According to HSE06, V$_4$ZnAlC$_2$ (space group P$\bar{6}$m2) (+1% uniaxial strain parallel to [1$\bar{1}$00]) has a volume of 11.8 Å³/atom. According to MACE-MPA-0 (machine-learned potential), Cr$_7$Ge (space group Pm$\bar{3}$) has a volume of 11.9 Å³/atom.